DFT results

| crystal | symmetry | case | theory | remark | result | experiment |
|---|---|---|---|---|---|---|
| Al₄PAs₂Sb | No. 25 | neutral point defect P_Sb, 32-atom cell, from the pure elements | PET-OMat-S+D3(BJ) (machine-learned potential) | - | E_f -1.0 eV | - |
| Si4Sn3Ge | Fmm2 | - | PBE | - | average distance between Sn and its 4 nearest neighbours 2.675 Å | - |
| Zr₃Se₂S₄ | No. 2 | two-dimensional crystal, 1 layer | PET-MAD-S 1.6+D3(BJ) (machine-learned potential) | - | energy of cleavage 0.3 J/m² | - |
| (11-20) rhombohedral germanium telluride surface | - | 4.2 Å film | PBE | - | electron affinity 4.1 eV | GeTe (R3m): electron affinity 4.2 eV (2e+20 carriers per cm³, from Al-Al2O3-GeTe junction, tunnelling) |
| InSc2N3 | Immm | (001) surface, 9.6 Å film | WC | doubtful: it includes the strain energy of another functional's geometry | surface energy 2.7 J/m² | - |
| SnGeBi₄Se₄Te₄ | - | neutral point defect V_Te (site 4 of 4) in a sheet, 28-atom cell, from the pure elements | r2SCAN | doubtful: it includes the strain energy of another functional's geometry | E_f 1.9 eV | - |
| ordered Si₀.₅Ge₀.₅ | No. 156 | - | PBE | - | a-axis lattice constant 3.961 Å; c lattice constant 12.99 Å | - |
| (001) perovskite barium zirconium sulfide surface | - | 10.5 Å film | PBE | doubtful: a label or description may not fit the structure that was computed | electron affinity 4.7 eV | - |
| AlBP2 | P3m1 | (11-20) surface, 3.5 Å film | HSE06@PBE | - | computed E_gap 1.9 eV | - |
| ZrO2 | Pca21 | neutral O vacancy (4-fold site), 24-atom cell | PBEsol | - | average outward breathing displacement of the defect's nearest neighbours 0.002 Å; largest atomic shift in the host crystal 0.082 Å | - |
| TiIrO₄ | No. 65 | - | PBE | - | near-Fermi-level density of states (DOS, window half-width ≈ 0.2 eV) 0.393 states/eV per atom; isotropic shear modulus μ (Hill approximation) 98.22 GPa; Young's modulus (Voigt–Reuss–Hill average) 259.0 GPa | - |
| VCrCl6 | - | sheet | r2SCAN | - | computed E_gap 0.8 eV | - |
| (110) Mn₂NiAu surface | No. 123 | 6.3 Å film | PBE | doubtful | spin polarisation of the electronic states near the Fermi level -34.87 % | - |
| 1T-tin disulfide | - | point defect In_Sn, 1 in 9 | PBE+D3(BJ) | - | substitution energy E_sub 0.8 eV | - |
| SnSi₂CGe₂ | No. 156 | - | SevenNet-0 (machine-learned potential) | - | stiffness matrix element C44 26.54 GPa | - |
| orthorhombic NiGe | Pnma | (100) surface, 10.6 Å film | PBE | doubtful: it includes the strain energy of another functional's geometry | surface energy 1.7 J/m² | - |
| YAl2 | Fd-3m | Lu substituting for Y, 1 in 8 | r2SCAN | - | substitution energy E_sub 0.2 eV | - |
| MoReSn₂S₈ | No. 25 | point defect Sb_Sn (site 2 of 2), 1 in 4 | PBE+D3(BJ) | - | substitution energy E_sub 0.5 eV | - |
| BAlSb2 | R3m | zinc at the boron position, 1 out of 7 | PBE | - | a-axis lattice constant 4.064 Å; c lattice constant 20.66 Å; average bond length at the dopant site (4 nearest neighbors) 2.656 Å; ΔV/V (per-atom volumes) 1.985 % | - |
| TaNbO5 | P21/m | (010) surface, 3.8 Å film | CHGNet 0.3.0+D3(BJ) (machine-learned potential) | - | surface energy 0.6 J/m² | - |
| ordered PtS₁.₅Te₀.₅ | No. 156 | - | r2SCAN | - | near-Fermi-level density of states (DOS, window half-width ≈ 0.4 eV) 0.211 states/eV per atom | - |
| ordered Mg₀.₇₅Zn₀.₂₅O | No. 221 | - | SevenNet-l3i5 (machine-learned potential) | - | average volume per atom 10 Å^3/atom | - |
| rock-salt sodium bromide | - | point defect Te_Br, 1 in 16 | PBE | - | substitution energy E_sub 3.3 eV | - |
| 4H-BaSrMn₂O₆ | - | - | SevenNet-l3i5 (machine-learned potential) | not the ground state; doubtful: the cell and its end members may not have kept one structure | alloy formation enthalpy from the P63/mmc parent compounds SrMnO₃ and BaMnO₃ 17.14 meV atom⁻¹ | - |
| PtAgCu3 | R3m | (11-20) surface, 4.1 Å film | PBE | - | surface energy 1.5 J/m² | - |
| MoP | P3m1 | Te substituting for P, under -0.8% of biaxial strain in the (0001) plane, 1 in 18 | PBE | - | a-axis lattice constant 3.215 Å; c lattice constant 3.248 Å; average bond length at the dopant site (6 nearest neighbors) 2.595 Å; ΔV/V (per-atom volumes) 1.149 % | - |
| Cu₃TaS₂Te₂ | No. 35 | - | PET-OMat-S (machine-learned potential) | - | isotropic shear modulus μ (Hill approximation) 21.61 GPa; Young's modulus (Voigt–Reuss–Hill average) 53.62 GPa | - |
| titanium monosilicide | - | (001)-oriented film, about 10 Å thick, with Pt for the outermost Si | PBEsol | - | computed E_gap 0.0 eV | - |
| ZrSnSe₄ | - | point defect In_Sn in a sheet, 1 in 6 | PBEsol | - | substitution energy E_sub 0.2 eV | - |
| Hf₃SnZr₄S₁₆ | No. 12 | - | rev-vdW-DF2 | - | hole effective mass mh* harmonically averaged over directions 0.619 m_e; alloy formation enthalpy from the P2/m parent compounds HfZrS₄ and SnZrS₄ 8.760 meV atom⁻¹ | - |
| ordered Sn₀.₅Ge₀.₅Se₂ | No. 10 | two-dimensional crystal, 4 layers | optB86b-vdW | - | vacuum work function 5.8 eV | - |
| (110) ordered PbS₀.₈Se₀.₂ surface | No. 139 | 8.8 Å film | r2SCAN | - | computed E_gap 1.0 eV | - |